{"compound": "CeMgZr3N6", "space_group": "Cmc21", "system": "pair: Mg Zr", "method": "a learned potential, in random cells that it relaxed and DFT didn't", "MLIP ordering energy (MLIP-relaxed cells, no DFT relaxation) [meV/atom]": 15}
{"compound": "TaPd2Cu", "space_group": "I4/mmm, No. 139", "system": "pair: Cu Pd", "method": "a learned potential, in random cells that it relaxed and DFT didn't", "MLIP ordering energy (MLIP-relaxed cells, no DFT relaxation) [meV/atom]": 55}